When VPd (Pmma) (+1.5% uniaxial strain along [100]) is calculated with MEAM (force field) (remark: without LO-TO splitting), the highest-frequency Γ mode without LO–TO splitting is 257 cm-1. We ran r2SCAN on RbBaHgBi (F-43m) (remark: without LO-TO splitting) and found that its highest-frequency Γ mode without LO–TO splitting is 88 cm-1.